Calculated properties

We ran vdW-DF-cx on Mn8N (Fm-3m) (remark: doubtful) and found that its formation energy from the elements is -0.20 eV/atom.